rev-vdW-DF2 on r2SCAN+rVV10 geometries predicts that a single Cl₂ molecule on a suspended graphene membrane with a nanopore left by one missing six-membered ring and 6 oxygen atoms replacing the rim carbons (remark: r2SCAN+rVV10 missed its lab check on the few such cases measured; some fragments have no bond to the sheet; one such state, which may not be the lowest) has an energy relative to the free gas (dissociated) of 0.248 eV. rev-vdW-DF2 on r2SCAN+rVV10 geometries predicts that one HF molecule on free-standing monolayer h-BN with a triangular nine-atom hole (six B and three N) whose 9 rim atoms each carry one H (remark: r2SCAN+rVV10 missed its lab check on the few such cases measured; a lower path may be missing; partly strain, at r2SCAN+rVV10's lattice constant; only a gas that has settled in a well meets a barrier) has an energy of the penetration transition state with respect to the free gas of -0.143 eV.